{"formula": "monoclinic Ba2AuSi2", "sg": "C2/m", "xc": "r²SCAN", "Ba 5d contribution to N(EF) in states per eV per Ba atom": 0.43, "Au 5d contribution to N(EF) in states per eV per Au atom": 0.097, "Si 3p contribution to N(EF) in states per eV per Si atom": 0.56}
{"formula": "tetragonal Ta4CoAs", "sg": "I422", "xc": "r²SCAN", "Ta 5d contribution to N(EF) in states per eV per Ta atom": 0.30, "Co 3d contribution to N(EF) in states per eV per Co atom": 0.43, "As 4s contribution to N(EF) in states per eV per As atom": 0.003, "As 4p contribution to N(EF) in states per eV per As atom": 0.020}